- GaF3(01-12) at its fivefold site, top Ga atom (originally bonded to 5 F) carrying 1 N2H4, 2.01 nm² cell: r²SCAN+rVV10 Bader charge q of the gallium atom 2.14 e, sum of the Bader charges of the ligands 0.23 e, distance the Ga atom is displaced outwards 0.24 Å, bond length from the Ga atom to its nearest bonded surface atom 1.90 Å, number of bonds still linking the Ga atom to the surface 5